Task: estimate the HSE06 on r²SCAN+rVV10 geometries result for a freestanding Hf0.5Zr0.5O2 membrane with (100) faces and 6 cation layers, derived from the monoclinic P21/c polymorph (Hf and Zr on alternating planes, each surface covered with 1 NH3 per 27 Å² cell) (remark: not checked against measurements; sensitive to the arrangement of H; the k-mesh can miss a band edge).
Answer: ionisation energy I (mean of top and bottom faces) 6.20 eV, χ (mean of both faces) 1.13 eV and calculated band gap Eg (counting any surface states) 5.06 eV

Q: What does r²SCAN+rVV10 give for a free-standing (101) film of 5 cation layers cut from tetragonal (P42/nmc) HfO2 (indexed on a 3.6 × 3.6 × 5.2 Å cell, at +1.5% biaxial strain, bare) (remark: the same calculation in HSE06 missed its lab check; it may have no barrier to the lower form; only metastable; the k-mesh can miss a band edge)?
A: The E_vac − E_VBM(bulk) averaged over both surfaces is 7.71 eV.

Q: What does r²SCAN+rVV10 give for a freestanding ZrO2 membrane with (110) faces and 8 cation layers, derived from the monoclinic P21/c polymorph (uncovered surfaces, 2×1 periodic cell) (remark: the same calculation in HSE06 missed its lab check; the k-mesh can miss a band edge)?
A: The E_vac − E_VBM(bulk) averaged over both surfaces is 6.08 eV.

Q: What does r²SCAN+rVV10 give for a T-phase (P42/nmc) HfO2 (101) film with 6 layers of metal ions and vacuum on both sides (indexed on a 3.6 × 3.6 × 5.2 Å cell, bare, doped with 1 Y for Hf and 1 interstitial H per 45 Å² cell, dopants in the second cation layer) (remark: not checked against measurements; the doped film is only metastable; the k-mesh can miss a band edge)?
A: The ionisation potential of the dopant-side surface is 6.99 eV, the ionization energy I of the face farther from the dopants is 6.46 eV, the electron affinity of the surface near the dopants is 2.91 eV, the electron affinity (EA) at the face farther from the dopants is 2.38 eV and the calculated band gap Eg (counting any surface states) is 4.08 eV.